According to PET-OMat-S (machine-learned potential), Na$_2$LiS$_3$ (Amm2, #38) (remark: doubtful: the cell and its end members may not have kept one structure) has an energy of mixing from NaS and LiS in the P-62m structure of 37.70 meV/atom.
At the PET-OMat-S (machine-learned potential) level, NaLi5S6 (Amm2) (remark: doubtful: the cell and its end members may not have kept one structure) shows an energy of mixing from NaS and LiS in the P-62m structure of 20.22 meV/atom.
According to hybrid DFT (HSE06), NaLi$_2$S$_3$ (Amm2, #38) (remark: doubtful: it includes the strain energy of another functional's geometry) has an energy of mixing from NaS and LiS in the P-62m structure of 37.72 meV/atom.